Simulation summary

Crystal	Space group	System	Theory	Remark	Result	experimental value
CaAs₂O₆	P3̄1m, #162	-	HSE06 hybrid DFT	-	calculated band gap 5.78 eV	-
YMgSi	I4/mmm, #139	-	r2SCAN meta-GGA	-	density 3.59 g/cm³; cohesive energy 4.13 eV/atom; states at Fermi level 0.343 per eV per atom	-
Si: silicon with 3 B, 1 N and 1 H added, and 3 Si removed, in charge state −2, structure 5504c2	-	-	our DFT code (PBEsol)	-	energy from the start -0.25 eV	-
Rb₂PtAs₂	Cmcm, #63	-	HSE06 hybrid DFT	-	calculated band gap 1.19 eV	-
Cu₂HfI₆	P3̄, #147	-	HSE06 hybrid DFT	-	calculated least direct gap 2.46 eV	-
SnS doped to 10^19.65 cm⁻³ with sodium, grown at 550 °C in 10^−2 bar of hydrogen with the anion chemical potential a fraction 1 of the way from the anion-poor to the anion-rich limit, and subsequently annealed at 250 °C	-	-	VASP (PBEsol with hybrid band edges)	hydrogen from H2 or its compound with the anion, whichever gives it the lower chemical potential	log10 of the holes per cm³ 19.72; log10 of the compensating charge per cm³ 13.95; supersaturation -0.257 eV	-
BaBiO2I	Cmcm	-	vdW-DF3-opt2	-	net moment 0.00 μB per atom	-
ZrTiAs	I4/mmm, #139	-	r2SCAN+rVV10	-	energy of formation -1.13 eV per atom	-
Sr2HfO4	Pbca	-	r2SCAN meta-GGA	-	electronic permittivity by r2SCAN 3.76	-
anion-first In₄AsSb₃/AlGa₃Sb₄ interface with AlGa₃Sb₄ under +0.6% strain	-	-	VASP (PBE)	positive if it keeps its carrier in the second material	valence band offset -0.176 eV; conduction band offset -0.528 eV	-
HfO2: monoclinic HfO2 with 2 Al added, and 2 Hf and 1 O removed, structure 608c8e	-	-	our DFT code (PBEsol)	-	energy from the start -0.55 eV	-
Li2SiS3	Cmc21	-	r2SCAN meta-GGA	-	density 1.95 g/cm³; energy above competing phases -10 meV/atom; cohesive energy 3.99 eV/atom	density = 1.97 g/cm³ (equilibrium orthorhombic, calculated from lattice parameters)
Ti₄CH₃	R3̄m, #166	(011̄8)-oriented surface	r2SCAN+rVV10	-	surface energy 1.97 J/m²	-
NbReO6	P21	-	r2SCAN+rVV10	-	density 6.03 g/cm³; energy above competing phases -1 meV/atom; cohesive energy 6.19 eV/atom	-
Tl2BeSe2	Ibam	(010) surface	HSE06, with the vacuum from r2SCAN+rVV10	-	ionisation energy by HSE06 4.22 eV; electron affinity by HSE06 at the most stable face 2.91 eV	-
Cu₆Hg₂Zn₃S₉	I4̄m2, #119	-	r2SCAN meta-GGA	-	density 5.62 g/cm³; energy above competing phases 39 meV/atom; cohesive energy 3.20 eV/atom; states at Fermi level 0.33 per eV per atom	-
gallium-doped silicon grown at 1200 °C with a dopant concentration of 10^19.6 cm⁻³	-	-	HSE (25% exact exchange in Si, 33% in Ge) defect energies with mass action	-	log10 of the holes per cm³ 19.60; log10 of the solubility per cm³ 20.06; supersaturation -0.250 eV	-
BaPt2	P6/mmm	(11-20) surface	DFT (PBE)	-	work function 3.51 eV	-
silicon strained by −0.025% and containing 7×10¹⁴ antimony atoms per cm³	-	-	effective-mass theory with HSE06 parameters and dopant level	-	binding energy 35.9 meV; rms radius 3.11 nm	-
Tl₂MgS₂	Ibam, #72	-	r2SCAN+rVV10	-	net moment 0.00 μB per atom	-
BaCd₂P₂	P3̄m1, #164	-	r2SCAN+rVV10	-	net moment 0.00 μB per atom	-
C-polar 3C-SiC(111) surface with CN, NC and P coverages of 1/3 ML each at a strain of −2.3%	-	-	DFT (PBEsol)	counted from the hydrogen-terminated face	added surface stress -4.82 N/m	-
CdI	I4/mmm, #139	(105)-oriented surface	r2SCAN+rVV10	perhaps lowered by a distortion	surface energy 0.16 J/m²	-
HgPt7O16	C2/m	-	r2SCAN meta-GGA	-	energy of formation -0.51 eV per atom	-